crystal & symmetry & case & lab value & theory & theoretical band-gap energy [eV] \\
\hline
CoFe3N4 & P-43m & - & - & LAK & 0.0 \\
Ti5WC2 & Pm & - & - & AM05 & 0.0 \\
C18H10Cl2O2Se2 & P-1 & - & - & LDA & 1.1 \\
TcRb3O4 & I-42m & +2% uniaxial strain along [100] & - & RS-DDH & 3.4 \\
InGaO3 & P61 & -3% uniaxial strain along [0001], other dimensions held & unstrained InGaO3 (β-Ga2O3 type, C2/m): band gap = 3.3 eV (approximate) & HSEsol & 3.6 \\
In4Mn2Sc & I4/mmm & - & - & HISS & 0.0 \\
PdCo3Mn & Imm2 & - & - & r2SCAN-L & 0.0 \\
C4Te6 & P21/c & at 8 GPa & - & HSE06+D3(BJ) & 0.0 \\
ordered CdS0.25Se0.75 & Pmm2 & - & - & r2SCAN & 1.1 \\
C4H5BrClN3 & P-1 & +1.5% biaxial strain in the (001) plane & - & rVV10 & 2.3 \\
Sn3Nb2S2Se8 & P3m1 & - & - & rev-vdW-DF2 & 0.0 \\
FeZr2Hf4As2 & Amm2 & -3% uniaxial strain along [010] & - & PBEsol & 0.0 \\
Sc5P4S & I4/mmm & at 3 GPa & - & HSE06 & 0.0 \\
ordered Ba0.5Sr0.5Ca2P2 & C2/m & - & - & evGW@r2SCAN & 2.9 \\
Cu8U3ScSi8 & I4mm & - & - & HSE06 & 0.0 \\
Pt7Fe2 & P-31m & +1% uniaxial strain along [0001] & - & BEEF-vdW & 0.0 \\